Calculated properties

r2SCAN gives SbCl3 (space group P63/m) a r2SCAN high-frequency relative permittivity of 4.87. HSE06 predicts that zinc-blende CdSe (space group F-43m) has a computed Eg (direct) of 1.51 eV. Measurements on it find a band gap of 1.7 eV (zincblende, 300 K). r2SCAN gives Ba2LaNbO6 (space group C2/m) a formation energy from the elements of -3.30 eV/atom. r2SCAN+rVV10 gives monoclinic Rb2GeIBr3 (space group Cm, monoclinic) a V/N of 37.4 Å^3/atom. r2SCAN predicts that tetragonal Ag4CuMg4Dy (space group P4mm, tetragonal) has a mass density of 6.77 g/cc, an energy above the convex hull of competing phases of 40 meV per atom and a density of states at the Fermi level of 0.37 per eV per atom. linear response in PBEsol gives tetragonal PdZr2H2 (space group I4/mmm, tetragonal) an electron-phonon interaction constant λ of 0.61. r2SCAN gives hexagonal RhOs2 (space group P6_3/mmc, hexagonal) a mass density of 19.20 g/cc, an energy above the convex hull of competing phases of 19 meV per atom, an E_coh of 7.21 eV/atom and a density of states at the Fermi level of 0.84 per eV per atom. r2SCAN predicts that tetragonal InNbTi2 (space group P4/mmm, tetragonal) has a formation energy from the elements of -0.20 eV/atom. r2SCAN+rVV10 predicts that monoclinic ThCu6Sr5O12 (space group C2/m, monoclinic) has a lowest principal plasma energy of 0.22 eV, a solar absorptance of a flat surface of 60 %, an optical reflectance for 633 nm light of 16 %, a T_vis (daylight, 10 nm thick film) of 87 %, a polarization-dependent reflectance difference (633 nm) of 2 points and an intermediate-to-maximum principal plasma frequency ratio of 0.99. r2SCAN predicts that orthorhombic TiNbO5H (space group Pnma, orthorhombic) (window: 700 1400) (remark: with a line 95% as strong at 944 cm⁻¹) has a position of the strongest Raman peak between 700 and 1400 cm⁻¹ of 840 cm⁻¹. r2SCAN gives CaLa3Bi3Te (space group Pm-3m) a formation energy from the elements of -1.38 eV/atom. r2SCAN+rVV10 gives trigonal HgAsO3 (space group P-31m, trigonal) an electron DOS mass of 0.23 mₑ, a m*e along the lightest axis of 0.15 mₑ, a heaviest principal electron mass of 0.29 mₑ, a vertical energy gap from the conduction band edge to the next band up of 3.73 eV, a m*_DOS,h of 1.59 mₑ and a hole effective mass in the lightest direction of 0.37 mₑ.